Computed values

Co diffusion along the coincidence interface of Ir(111) with Ti-terminated TiN(111), matched at 16:13 surface cells, rotated by 13.9°, TiN strained by 0.8% and 0.8%
functional: PBEsol
remark: the same calculation in r2SCAN missed its lab check; an idealized interface
E(substitutional Co) − E(most stable Co state there): 0.00 eV
energy of the Co_Ir–v_Ir pair above the most favourable Co configuration there: 1.49 eV

Co diffusion along the coincidence interface of Cu(111) with Si-terminated 3C-SiC(111), coincidence-site match of 13:9 surface cells, θ = 13.9°, SiC strain -1.4%, -1.4%
functional: RPBE
remark: the same calculation in r2SCAN missed its lab check; an idealized interface
E(substitutional Co) − E(most stable Co state there): 0.00 eV
energy of the Co_Cu–v_Cu pair above the most favourable Co configuration there: 0.89 eV
energy of the Co interstitial/interstitialcy relative to the lowest-energy Co configuration there: 1.17 eV